Simulation summary

1. ordered GeSe0.25S0.75 (No. 2), substitutional F on the S site, an ordered alloy, on the 2i site with 3 Ge neighbours at a mean 2.44 Å: r2SCAN+rVV10 nearest-neighbour F–Ge distance, charge state +1 2.03 Å, F off-site displacement, q = +1 0.54 Å, nearest-neighbour F–Ge distance, charge state -1 1.87 Å, F off-site displacement, q = -1 1.01 Å